Computed values

formula  symmetry  case  theory  remark  result
β-Si3N4(0001) with mixed NH2 (6.0 per nm²) and NH (6.0 per nm²) termination  -  reaction N-SiH(NMe2)2* + NH2 → N-SiH(NH2)(NMe2)* + NMe2 (ligand's substitution by a radical; following N-H* + SiH(NMe2)3 → N-SiH(NMe2)2* + HNMe2; the grafted Si is bonded to one NH of the surface), slab model with a 1.50 nm² lateral cell  transition-state theory on rev-vdW-DF2//r²SCAN+rVV10  not checked against measurements; a barrierless path may exist; an electron probably moves on adsorption; the surface has already gained unpaired spins  common logarithm of the rate constant in s⁻¹ for the adsorbed reactant to cross the barrier at 100 °C 7.4; common logarithm of the rate constant in s⁻¹ for the adsorbed reactant to cross the barrier at 200 °C 8.6; common logarithm of the rate constant in s⁻¹ for the adsorbed reactant to cross the barrier at 300 °C 9.4; common logarithm of the rate constant in s⁻¹ for the adsorbed reactant to cross the barrier at 400 °C 10.0
wurtzite gallium mononitride  -  Mo at an interstitial site (Mo_i), charge +2, spin 1, about Cs symmetry, nucleus: Mo with 6 N at 2.08 to 2.43 Å and 5 Ga at 2.31 to 2.69 Å, part of the defect and with the most spin  DFT-HSE06  not checked against measurements  eQV_zz/h for ⁹⁵Mo 3.58 MHz; EFG asymmetry parameter η 0.33
cubic ZrN (zirconium(III) nitride)  Fm-3m  random distribution of W on the Zr sublattice, c = 12.0/100 per lattice site, or 24% relative to Zr sites only  DFT-PBEsol  -  RMS atomic displacement from lattice sites 0.11 angstrom; max. principal strain vs. ideal crystal of equal volume, any cell, ±2 % points 0.4 %
gas-phase ion-pair formation e⁻ + Hf(OMe)4(thf) → Hf(OMe)4⁻ + THF⁺ + e⁻  -  thf: tetrahydrofuran  ωB97M-V//ωB97X-D3(BJ)  not checked against measurements  minimum energy thermochemically required for the reaction at 0 K 10.59 eV
amorphous Ga-Zn oxide (Ga:Zn = 5:1)  -  O atom (bonded to 4 Ga at 1.88 to 2.14 Å), defect-free, quenched sample 7  LAK on r²SCAN geometries  such values missed their lab check; a learned potential made the glass  ¹⁷O quadrupolar coupling constant C_Q -1.73 MHz
amorphous In-Ga oxide (In:Ga = 3:1)  -  O atom (bonded to 2 In and 1 Ga at 1.85 to 2.24 Å), defect-free, quenched sample 5  r²SCAN with semicore states  such values missed their lab check; a learned potential made the glass  ¹⁷O quadrupolar coupling constant C_Q 4.98 MHz
bulk InSb (F-43m) in which 3.12% of the antimony sites are occupied by selenium (impurity density 4.5×10²⁰ cm⁻³)  -  ordered neutral dopants, r2SCAN+rVV10 lattice parameters of the pristine host, spin-orbit coupling neglected  HSE06 on r²SCAN geometries  not checked against measurements  ratio of free-electron concentration to dopant concentration 1; calculated undoped host band gap 0.317 eV
reaction CH3OH* → CH3* + OH* on Ru(0001) precovered with 3.1 Me-amd per nm²  -  1.59 nm² cell, Me-amd: N,N'-dimethylacetamidinate  r²SCAN+rVV10//rev-vdW-DF2  the same calculation in rev-vdW-DF2 missed its lab check on clean surfaces' barriers; the barrier may be too low, as DFT didn't follow the whole path  activation energy (Ea) relative to the adsorbed reactant state 1.43 eV; activation barrier for the back reaction starting from separately adsorbed products 2.49 eV; ETS relative to the gas-phase reactant 1.08 eV